compound; space group; system; theory; volume [Å³ per atom]
tetragonal Al2CS; P-4m2, No. 115; -; r2SCAN meta-GGA; 15
tetragonal Nb3Mo2Co; P4/mmm, No. 123; -; r2SCAN meta-GGA; 16
NOCl; P21/c; at 6 GPa; vdW-DF3-opt1; 14
InZrCu4; F-43m; -; PET-OMat-S (machine-learned potential); 15